Calculated properties

[DFT (r2SCAN)] Ta2W2GeSi7 (Imm2), 1 + 1 superlattice: mean separation ⟨d⟩ between tantalum and its 10 closest neighbors = 2.662 Å